First-principles data

HSE06 ΔSCF on r2SCAN+rVV10 geometries run on hydroxylated α-cristobalite SiO2(101) (single silanols, 4.9 OH/nm²), C atom (in C6H17HfN2O2; bonded to 3 H and N; one of 2 alike) of the adsorbed product of the step O-Hf(NEtMe)3* + H2O2 → O-Hf(NEtMe)2(OOH)* + HNEtMe (earlier: Hf(NEtMe)4 binds at O-H and loses NEtMe as HNEtMe), surface concentration Γ = 0.61 nm⁻² (remark: its lab check passed, but had no case like this; the product may have lower forms) finished: BE(C 1s) relative to E_vac of the surface prior to adsorption (single-line experimental calibration) = 290.64 eV